zinc orthotitanate [C2/m]
functional: r2SCAN meta-GGA
electron effective mass along [010]: 0.99 m_e
electron effective mass at 4° from [10−1]: 3.5 m_e
electron mass 26° off the ab-plane normal: 4.5 m_e

LiHf(CO3)(PO4) [Pmn2_1]
functional: r2SCAN meta-GGA
conduction-band effective mass along c: 3.4 m_e
a-axis electron effective mass: 6.7 m_e

calcium nitride bromide [R-3m]
functional: r2SCAN meta-GGA
effective mass of conduction electrons within the a–b plane: 0.59 m_e
conduction-band effective mass along c: 0.65 m_e

Rb2NpO3 [Cmc2_1]
functional: r2SCAN meta-GGA
conduction-band effective mass along c: 2.6 m_e

terbium metaborate [Pbcn]
functional: r2SCAN meta-GGA
conduction-band effective mass along c: 0.81 m_e
electron effective mass along [010]: 1.3 m_e
a-axis electron effective mass: 1.5 m_e

Na2Cu2US4 [C2/m]
functional: r2SCAN meta-GGA
electron effective mass along [010]: 4.3 m_e
effective electron mass at 4° to the a direction: 20 m_e

inverse spinel magnesium orthostannate [Imma]
functional: r2SCAN meta-GGA
electron effective mass along [010]: 0.32 m_e
conduction-band effective mass along c: 0.33 m_e
a-axis electron effective mass: 0.36 m_e

rubidium lead tribromide [Cmcm]
functional: r2SCAN+rVV10
a-axis electron effective mass: 0.33 m_e
conduction-band effective mass along c: 0.81 m_e
electron effective mass along [010]: 1.3 m_e

BaReH9 [P63/mmc]
functional: r2SCAN meta-GGA
effective mass of conduction electrons within the a–b plane: 2.2 m_e
conduction-band effective mass along c: 0.88 m_e

Na4Rh3VS8 [R-3m]
functional: r2SCAN meta-GGA
effective mass of conduction electrons within the a–b plane: 3.1 m_e
conduction-band effective mass along c: 6.0 m_e

magnesium fluoride [Imma]
functional: r2SCAN meta-GGA
conduction-band effective mass along c: 0.67 m_e
electron effective mass along [010]: 0.67 m_e
a-axis electron effective mass: 0.70 m_e

Cs2TeI2Br4 [I4/mmm]
functional: r2SCAN+rVV10
effective mass of conduction electrons within the a–b plane: 0.47 m_e
conduction-band effective mass along c: 0.26 m_e

AgMgAlF6 [P-31c]
functional: r2SCAN meta-GGA
effective mass of conduction electrons within the a–b plane: 0.62 m_e
conduction-band effective mass along c: 0.58 m_e

C2H6O2S [Cmcm]
functional: r2SCAN+rVV10
a-axis electron effective mass: 0.72 m_e
conduction-band effective mass along c: 0.81 m_e
electron effective mass along [010]: 0.83 m_e

LiNbO3-type MgTiO3 [R3c]
functional: r2SCAN meta-GGA
effective mass of conduction electrons within the a–b plane: 2.9 m_e
conduction-band effective mass along c: 2.4 m_e

CALYO [I4mm]
functional: r2SCAN meta-GGA
effective mass of conduction electrons within the a–b plane: 0.55 m_e
conduction-band effective mass along c: 0.75 m_e